First-principles data

TiZn2Al5 [C2/m], -2% biaxial strain in the (010) plane by PBEsol → electronic DOS in a window of about ±0.2 eV centered on the Fermi energy 0.354 states/eV per atom, energy relative to the unstrained structure 7.839 meV per atom, average in-plane normal stress (+ tensile, − compressive) -4.066 GPa
AgAuPt6 [P4/mmm], biaxial ε_∥ = +1.5%, (001) plane by PBEsol → electronic DOS in a window of about ±0.2 eV centered on the Fermi energy 0.928 states/eV per atom, average in-plane normal stress (+ tensile, − compressive) 2.833 GPa
AsBa2BiZn [Cmc21] by WC → electronic DOS in a window of about ±0.2 eV centered on the Fermi energy 0.220 states/eV per atom
CoGaAl2 [Cmcm], -2% biaxial strain in the (010) plane by r²SCAN+rVV10 → electronic DOS in a window of about ±0.2 eV centered on the Fermi energy 0.323 states/eV per atom, energy relative to the unstrained structure 7.178 meV per atom, average in-plane normal stress (+ tensile, − compressive) -4.411 GPa
Au2SnP2 [P-3m1] by r2SCAN → electronic DOS in a window of about ±0.2 eV centered on the Fermi energy 0.439 states/eV per atom
RuPt [Pm-3m], on the lattice of RuAl by r²SCAN-L → electronic DOS in a window of about ±0.2 eV centered on the Fermi energy 1.184 states/eV per atom, avg. Fermi velocity v_F 4.650 10⁵ m/s
HgPbSSe [P2/m] by WC → electronic DOS in a window of about ±0.2 eV centered on the Fermi energy 0.265 states/eV per atom
Cr5Ir [P4/mmm], biaxial ε_∥ = -3%, (100) plane by MS2 (remark: doubtful: the run may have ended in a false, metastable or unconverged electronic or spin state) → electronic DOS in a window of about ±0.2 eV centered on the Fermi energy 0.941 states/eV per atom, spin polarization around the Fermi energy 21.50 %, maximum local spin moment 1.221 μB